First-principles data

At the PBEsol ΔSCF on r2SCAN+rVV10 geometries level, a surface Ir atom (bonded to H and 9 Ir, and to C of the adsorbate; 0.2 Å above the adsorbate-free surface's top heavy atom) beside reacted CH2 (split into CH (on Ir) and H (on Ir)) on uncovered (111) face of iridium (surface coverage 0.98 nm⁻²) (remark: other products may be lower) shows a core-level Ir 4f7/2 binding energy (from the Fermi level, calibrated to one measured line) of 60.81 eV and a core-level Ir 4f7/2 binding-energy shift (relative to the substrate's own line) of 0.00 eV.